Calculated properties

amorphous ternary oxide containing indium and zinc in a mole ratio of 5 to 1, O atom (neighbours In at 2.09 Å (which has 5 O), In at 2.21 Å (5 O), In at 2.25 Å (5 O), In at 2.29 Å (6 O); 2.47 Å from the defect) at an O vacancy with one H 3.4 Å away (charge -1; as H on metal; the missing O was bonded to 3 In and 1 Zn; the metals nearest to the vacant site are In at 1.7 Å, In at 2.0 Å, In at 2.4 Å, In at 2.5 Å and Zn at 3.7 Å)
functional: r2SCAN ΔSCF
remark: not checked against measurements; a learned potential made the glass; the structure isn't a minimum in HSE06; it may ionize in a larger cell; metals trap two of the electrons, and in HSE06 such forms are almost never as stable as charge +1; without the cell's charged background, about 0.2 eV higher per unit of positive charge
O 1s chemical shift in binding energy, referenced to the average of all O sites in the defect-free film: 0.11 eV

argutite (GeO2), Hg_Ge, lowest-energy configuration for each charge state
functional: DD-r2SCAN
remark: the supercell may bias an open shell's anisotropy; not checked against measurements
P_min (q = -1, EF at VBM), lowest principal value of the elastic dipole tensor Pij (P > 0 for expansion): 17.7 eV
intermediate principal value of the elastic dipole tensor (positive = expansive) for charge state -1, Fermi level at the VBM: 29.0 eV
highest principal component of the elastic dipole tensor, P_max (charge state -1, Fermi level at the valence band maximum, positive for expansion of the host): 35.7 eV

a rearranged form of α-cristobalite SiO2(101) with NH2, after adsorbing 3.7 HF per nm², 1.63 nm² cell
functional: r2SCAN+rVV10
remark: the surface is metastable, as it has a lower form
pre-modification mean Bader charge, lifted surface N bonded to 1 added H: -1.60 e
average Bader charge after modification on lifted surface N bonded to 1 added H: -1.12 e

Si-segregated Rh(111)/TiN(001) coincidence interface, area per solute 1.00 nm², supercell with 16:11 surface cells, rotation angle 4.3°, in-plane strains in TiN of 2.4% and -0.8%
functional: DFT-r2SCAN
remark: not checked against measurements; an idealized interface, with no sites tried inside the TiN; the host has moments that may be an artifact
surface segregation energy, substitutional solute in bulk Rh to the TiN fracture surface, negative if bound: 2.23 eV

amorphous ternary oxide containing indium and zinc in a mole ratio of 1 to 3, O atom (bonded to 1 In and 3 Zn at 1.94 to 2.20 Å), defect-free, melt-quenched sample 5
functional: LAK on r2SCAN geometries
remark: such values missed their lab check; a learned potential made the glass
C_Q(¹⁷O): 2.41 MHz

hydroxylated m-HfO2(-111) with terminal and bridging OH coverages of 2.3 and 2.3 nm⁻², surface Hf atom (bonded to 7 O; 1.8 Å below the adsorbate-free surface's top heavy atom) beside intact adsorbed AlMeCl2, coverage = 0.76/nm2
functional: PBEsol ΔSCF on r2SCAN+rVV10 geometries
remark: its lab check passed, but had no case like this; its calibration, in a metal, may not carry over; a bond of the surface opens; less sure for a transition metal in a compound
Hf 4f7/2 BE (vs. E_vac of the adsorbate-free surface, one-point calibration to experiment): 21.10 eV

amorphous InGaZnO4, O atom (bonded to 2 In, 1 Ga and 1 Zn; 2.80 Å from the defect) at an O vacancy holding one H (charge -1; as H on metal; the missing O was bonded to 3 In; nearest metals In at 1.7 Å, In at 1.8 Å, In at 2.2 Å, Zn at 3.1 Å and In at 3.2 Å)
functional: DFT-r2SCAN
remark: not checked against measurements; a learned potential made the glass; it may ionize in a larger cell; metals trap two of the electrons, and in HSE06 such forms are almost never as stable as charge +1; without the cell's charged background, about 0.2 eV higher per unit of positive charge; with the core hole its sign may differ
initial-state oxygen 1s core-electron binding energy minus its mean value in the film without defects: -0.40 eV
initial-state ΔBE(O 1s) vs. the same atom without the defect: -0.09 eV

non-crystalline ZrF4, ligand transfer F* + TiCl4 → Cl* + TiFCl3, which hands Cl to a top Zr atom (originally bonded to 6 F), A = 1.39 nm² per surface cell
functional: transition-state theory on r2SCAN+rVV10
remark: this method missed its lab check on barriers; a higher saddle may lie on the way; one site of one small amorphous model; the products lie above the transition state
log10 of the pseudo-first-order rate constant in s⁻¹ per free site, from the gas at 1 Torr and 350 °C: 4.3

zincblende AlP, Ir_Al
functional: DFT-HSE06
remark: spin-orbit coupling matters here, and is left out; less sure for a partly filled d or f shell
(2+/+) charge transition level above the VBM: 0.34 eV
(2+/+) charge transition level below the CBM: 1.95 eV
(+/0) charge transition level above the VBM: 0.98 eV
(+/0) charge transition level below the CBM: 1.30 eV
(0/-) charge transition level above the VBM: 1.57 eV
(0/-) charge transition level below the CBM: 0.71 eV

RuSi in Pm-3m, V_Ru–I complex, I with 8 Si and 6 Ru neighbors
functional: DFT-r2SCAN
remark: not checked against measurements; the small cell strains the interstitial, raising its energy
binding energy of interstitial iodine to the vacancy excluding ZPE (positive for attraction): 4.86 eV
vacancy trapping energy of interstitial iodine with zero-point correction (positive when trapping is favorable): 4.86 eV

the reaction CH2CHCC* + O* → CHCHCC* + OH* on Rh(100)
functional: harmonic transition-state theory on RPBE//rev-vdW-DF2
log10 of the forward rate constant in site⁻¹ s⁻¹ at 200 °C and unit coverages: 0.7
log10 of the forward rate constant in site⁻¹ s⁻¹ at 300 °C and unit coverages: 2.8
log10 of the forward rate constant in site⁻¹ s⁻¹ at 400 °C and unit coverages: 4.3
log10(k_rev/s⁻¹) at 300 °C, per site at unit coverages: 1.9

wurtzite AlN, Co_Al, total magnetic moment 4 μB for q = 0 and 3 μB for q = -1
functional: DD-r2SCAN
remark: from an extrapolated curve; such barriers missed their lab check, and real ones can be far lower
classical hole capture barrier at charge -1 from the configuration coordinate diagram: 1.20 eV

4H-SiC, (Ga_Si + O_C) complex, 4H polytype, charge 0, spin 1/2, on the hexagonal site of Si and the quasi-cubic site of C, about C1 symmetry, nucleus: Si with 4 C at 1.84 to 1.89 Å, 3.15 Å from the atom with the most spin
functional: PBEsol on HSE06 geometries
Voronoi spin population of the atom: 0.017 electrons

regular hafnium–oxygen bond near the interface of monoclinic HfO2(001) on amorphous SiO2, 0.1 Å into the monoclinic HfO2 from interface 2, total charge 0, reaction: among the atoms of Hf-O + H2, a step that breaks Si-O and H-H and forms Si-H, Si-O and O-H
functional: DFT-HSE06
remark: one path at one site in one model; not checked against measurements
IS energy referenced to the separated reactants, neutral site and gas-phase H2: 0.05 eV
energy of the final state with respect to the neutral site plus free H2: 1.33 eV

bare (111)-oriented aluminum surface, C atom (in C6H18N3Sn; bonded to 3 H and N; one of 6 alike) of reacted Sn(NMe2)4 (split into C6H18N3Sn (on Al) and C2H6N (on Al)), coverage = 0.91/nm2
functional: r2SCAN ΔSCF on r2SCAN+rVV10 geometries
remark: not checked against measurements; other products may be lower
Fermi-referenced carbon 1s binding energy plus the adsorbate-free surface's work function, minus the 1s binding energy of carbon bonded to 3 H and N in gaseous Sn(NMe2)4: -1.46 eV
C 1s initial-state CLS (vs. C bonded to 3 H and N in gas-phase TDMASn, adsorbate-free surface work function added): 0.62 eV
final-state (screening) part of the C 1s shift (relative to C bonded to 3 H and N in gaseous Sn(NMe2)4, after adding the adsorbate-free surface's work function): -2.08 eV

beta-Ga2O3, (Ca_Ga + V_O) complex, charge 0, spin 1/2, on the O site with 3 Ga at a mean 1.91 Å and the Ga site with 6 O at a mean 2.00 Å, about C1 symmetry, nucleus: Ga with 3 O at 1.83 to 1.86 Å, with the most spin
functional: r2SCAN on HSE06 geometries
remark: this charge is never the stable one; the isotropic part lacks core polarization; in a test radical the isotropic part was over 25% off the all-electron value
A_iso(⁶⁹Ga): 2257 MHz
anisotropic part (A∥ − a_iso)/2 of the ⁶⁹Ga hyperfine interaction: 80.1 MHz

gaseous GeCl2(NEtMe), name: dichloro(ethylmethylamido)germanium
functional: binary-encounter-Bethe (BEB) theory on G0W0 levels//ωB97X-D3(BJ)
remark: not checked against measurements
total electron-impact ionization cross section Q_ion(70 eV): 21.5 Å²
total electron-impact ionization cross section Q_ion(100 eV): 20.7 Å²
total electron-impact ionization cross section Q_ion(200 eV): 16.0 Å²
total electron-impact ionization cross section Q_ion(500 eV): 9.18 Å²
total electron-impact ionization cross section Q_ion(1000 eV): 5.51 Å²

bare hexagonal La2O3(0001), ordered monolayer of the carboxylic acid C9H18O2 (R-COOH → RCOO* + H*, R = octyl, H* on a surface anion), molecular coverage 4.99 nm⁻², 2 per periodic cell
functional: optB88-vdW on rev-vdW-DF2 geometries
remark: this kind of calculation missed its lab check; such changes were mostly too negative; includes a rearrangement of the surface
work function change upon coating (vacuum level shift, no band bending): -0.51 eV

reaction Ir(MeCp)(chd)* → Ir(chd)* + (MeCp)* on Ir(211) precovered with 5.5 H per nm², 1.82 nm² cell, chd: 1,3-cyclohexadiene
functional: harmonic transition-state theory on r2SCAN+rVV10//rev-vdW-DF2
remark: the same calculation in rev-vdW-DF2 missed its lab check on clean surfaces' barriers; an adsorbate's ring lies on the surface, and has nearly left its metal; may be too fast, as any rise to the separated fragments isn't counted
base-10 logarithm of the forward reaction rate constant in s⁻¹ at 200 °C: 12.7
base-10 logarithm of the forward reaction rate constant in s⁻¹ at 300 °C: 12.8
base-10 logarithm of the forward reaction rate constant in s⁻¹ at 400 °C: 12.9

amorphous InGaZnO_x (In/Ga/Zn molar ratio 3/1/1), In atom (bonded to 5 O; 3.70 Å from the defect) at an O vacancy holding one H (charge -1; as H on metal; the missing O was bonded to 2 In and 2 Zn; nearest metals Zn at 1.9 Å, In at 2.2 Å, In at 2.3 Å, Zn at 2.3 Å and Zn at 3.0 Å)
functional: DFT-r2SCAN
remark: not checked against measurements; a learned potential made the glass; it may ionize in a larger cell; metals trap two of the electrons, and in HSE06 such forms are almost never as stable as charge +1; without the cell's charged background, about 0.2 eV higher per unit of positive charge; with the core hole its sign may differ
initial-state indium 1s core-electron binding energy minus its mean value in the film without defects: -0.09 eV
initial-state ΔBE(In 1s) vs. the same atom without the defect: -0.17 eV

NbC in Fm-3m, Pd_i
functional: DFT-r2SCAN
remark: not checked against measurements; it pushes an atom of C off its site
heat of solution of Pd from bulk palladium: 7.06 eV

polar orthorhombic (Pca21) ZrO2 with Nd on 6.25% of the cation sites and compensating vacancies on 1.56% of the O sites, (111) film at 0% biaxial strain, one quasi-random Zr30Nd2O63 cell, uniform polarization reversal with the polar and spacer layers swapping roles
functional: r2SCAN+rVV10
remark: not checked against measurements
switching barrier Eb: 34.2 meV per formula unit
E_reversed − E_initial (dopants fixed in place): 22.2 meV per formula unit
Psp (half the switching charge along c): 46.4 μC/cm²
spontaneous polarization along the film normal: 27.0 μC/cm²

amorphous InGaZnO_x (In/Ga/Zn molar ratio 2/3/1), In atom (bonded to 5 O; 3.94 Å from the defect) at an O vacancy (charge +2; the missing O was bonded to 2 In, 1 Ga and 1 Zn; nearest metals In at 2.3 Å, Zn at 2.3 Å, In at 2.9 Å, Ga at 2.9 Å and Ga at 3.4 Å)
functional: LAK on r2SCAN geometries
remark: such values missed their lab check, which had only other elements; a learned potential made the glass
¹¹⁵In nuclear quadrupole coupling constant (C_Q): -217 MHz

reaction Ni(iPr-amd)2* → Ni(CH3CH(CH3)NC(CH2)NCH(CH3)CH3)(iPr-amd)* + H* on Ni/Si-terminated NiSi(111) precovered with 7.8 Ni per nm², 1.54 nm² cell, iPr-amd: N,N'-diisopropylacetamidinate
functional: r2SCAN+rVV10//rev-vdW-DF2
remark: the same calculation in rev-vdW-DF2 missed its lab check on clean surfaces' barriers; the surface itself rearranges; close to its periodic image, so may depend on the cell's size; the clean surface was searched harder than the layer; it binds differently on the clean surface
difference in gas-referenced transition-state energy between the covered and clean surfaces (covered − clean): -1.16 eV

the reaction AlH3(N(CH3)3)* → AlH2(N(CH3)3)* + H* on Al-terminated RuAl(100) precovered with 5.6 Cl per nm², 1.07 nm² cell
functional: optB88-vdW//rev-vdW-DF2
remark: the same calculation in rev-vdW-DF2 missed its lab check on clean surfaces' barriers; the search may have missed a lower arrangement of the layer
Ea from the adsorbed reactant: 0.66 eV
difference in gas-referenced transition-state energy between the covered and clean surfaces (covered − clean): -1.35 eV

near-interface oxygen vacancy in the a-Al2O3/SnO(001) stack, 2.8 Å into the SnO from interface 2, at a site bonded to 4 Sn, Fermi level at the VBM of SnO, against O2 molecules
functional: r2SCAN+rVV10
remark: one site in one model; not converged with the cell's size; not checked against measurements
formation energy for a defect charge of +2: 4.99 eV

Al7BN8 in Cm, Nb on B's site, an ordered alloy
functional: DD-RSH-CAM
remark: a charge may not be stable; the carriers may be the host's own
q_min (lowest stable charge state): -3 e

h-BN in P63/mmc, (Be_B + N_B) complex, at the measured lattice, charge +1, atom: Be with 3 N at 1.52 to 1.62 Å, part of the defect
functional: r2SCAN ΔSCF
remark: such values missed their lab check, which had only other elements; functionals differ on Be's initial-state shifts
Be 1s BE shift due to initial-state effects, relative to the Be-on-B defect at q = -1: 2.82 eV
final-state screening term in ΔEB(Be 1s) relative to Be_B(q = -1): -0.04 eV

gaseous Mo(CO)4(CNMe), name: tetracarbonyl(methyl isocyanide)molybdenum
functional: binary-encounter-Bethe (BEB) theory on G0W0 levels//ωB97X-D3(BJ)
remark: not checked against measurements
total electron-impact ionization cross section Q_ion(50 eV): 24.0 Å²
total electron-impact ionization cross section Q_ion(70 eV): 25.9 Å²
total electron-impact ionization cross section Q_ion(100 eV): 25.7 Å²
total electron-impact ionization cross section Q_ion(200 eV): 21.1 Å²
total electron-impact ionization cross section Q_ion(500 eV): 12.8 Å²
total electron-impact ionization cross section Q_ion(1000 eV): 7.84 Å²

AlSb in F-43m, struck Sb lattice atom, PKA coordinated by 4 Al, 144-atom supercell, 0 K, recoil direction [1 0.08 0.09], 55° from the direction to a bonded neighbor, impact parameter 1.6 Å with the Al atom 4.9 Å ahead, single trajectory, PKA energy 14.3 eV
functional: r2SCAN molecular dynamics
PE at 7.57 fs, referenced to the perfect lattice: 0.55 eV
PE at 9.98 fs, referenced to the perfect lattice: 0.91 eV
PE at 14.91 fs, referenced to the perfect lattice: 1.74 eV
PE at 22.69 fs, referenced to the perfect lattice: 2.88 eV
PE at 33.96 fs, referenced to the perfect lattice: 4.08 eV
PE at 53.07 fs, referenced to the perfect lattice: 6.55 eV

threefold-coordinated Ge atom with one dangling bond and three Ge neighbours, near the interface between GeO2 and Ge(001), 1.5 Å into the Ge from interface 2, total charge -1, reaction: Ge-H → bare Ge + H in a nearby bond
functional: DFT-HSE06
remark: one path at one site in one model; the bonds that change differ from those named; not checked against measurements
energy of the transition state relative to the neutral passivated site alone and an electron at the conduction edge of Ge: 1.68 eV

wurtzite-phase Al0.67Sc0.33N(0001) layer between two platinum (111) contacts held at the same potential, 8 cation planes thick, ordered alloy with zigzag chains of the rarer cation, fcc Pt strained to fit the film, abrupt single-domain model, with Ga in place of all the outermost cations at its top interface, polarized toward the top interface, at the interface that the polarization points away from
functional: r2SCAN+rVV10
remark: not checked against measurements
distance between the film's outermost cation plane and the first electrode plane: 2.58 Å
interface-plane rumpling on the electrode side: 0.39 Å
total Bader charge in the interface-side half of the electrode slab: 0.65 e/nm²
⟨q_Bader⟩ of the film's outermost N atoms: -1.83 e
maximum protrusion of film nitrogen beyond the film's outermost cations: 0.51 Å